Simulation summary

Calculations on TlCaSbBr₂Cl₄ (No. 5) (-3% uniaxial strain parallel to [001]) with r²SCAN yield a volume of 33.6 Å³ per atom.

Calculations on Mo₂BGa (No. 194) with SG4 yield a volume of 13.3 Å³ per atom.

With GGA-PBEsol, we obtain for Au₄V (No. 139) (biaxially strained by -1.5% in the (001) plane) a density of states within about 0.2 eV of the Fermi level of 0.603 states/eV per atom, an energy relative to the unstrained cell of 3.164 meV/atom and a mean in-plane stress, positive in tension of -1.914 GPa.

Calculations on Al5As2Sb3 (Imm2) with PET-OMAD-S (machine-learned potential) yield a formation energy of -0.23 eV per atom.